Simulation summary

Pd at the fcc Cu Σ27(115)[1-10] symmetric tilt grain boundary (one solute per 1.00 nm² of GB, occupying the most loosely packed Cu site) was studied in r2SCAN (remark: this method missed its lab check), where its segregation energy from a substitutional site in bulk Cu (negative if bound) equals -0.31 eV.